(101) surface of α-cristobalite SiO2 bearing 2.4 trimethylsiloxy and 2.4 OH groups per square nanometer, C atom (in C2H6N; bonded to 3 H and N; C-N 1.46 Å; one of 2 alike) of reacted Sn(NMe2)4 (split into C4H12N2Sn (with no bond to the surface), C2H6N (on Si) and C3H9N (with CH3 from the slab, with no bond to the surface)), coverage 0.61 per nm²; r2SCAN+rVV10 (remark: one of several forms of this termination; other products may be lower); minimum C–H bond length 1.09 Å; longest C–H bond length 1.10 Å; vertical distance above the highest heavy atom of the adsorbate-free surface 4.9 Å